Computed values

r2SCAN predicts that CuLa₂Pd₆ in C2/m, #12 has a mean Bader charge (La) of 1.57 e, a mean Bader charge (Pd) of -0.52 e and a mean Bader charge (Cu) of -0.02 e. r²SCAN+rVV10 predicts that C13H20O3 in P-1 has a mean Bader charge (C) of 0.19 e, a mean Bader charge (H) of 0.05 e and a mean Bader charge (O) of -1.20 e. r²SCAN+rVV10 gives AlCl₆Cs₂Na in Fm-3m, #225 a mean Bader charge (Cs) of 0.87 e, a mean Bader charge (Na) of 0.89 e, a mean Bader charge (Al) of 2.48 e and a mean Bader charge (Cl) of -0.85 e. r2SCAN predicts that CoPtRh₂ in P4/mmm, #123 has a mean Bader charge (Co) of 0.61 e, a mean Bader charge (Rh) of -0.05 e and a mean Bader charge (Pt) of -0.50 e.